DFT results

Q: What does HSE06 give for Mn(Al) in aluminium nitride (charge +1, spin 3/2, about Cs symmetry, nucleus: Al with 4 N at 1.87 to 1.89 Å, 3.16 Å from the atom with the most spin, mean of 2 alike)?
A: The e²qQ/h of ²⁷Al is -2.47 MHz, the quadrupolar asymmetry parameter ηQ is 0.86, the N↑ − N↓ in the atom's Voronoi cell is 0.013 electrons, the s-orbital spin population in the atom's PAW sphere is 0.002 electrons, the local p-channel spin population (PAW-sphere projection) is 0.004 electrons and the d-projected spin magnetization within the atom's PAW sphere is 0.003 electrons.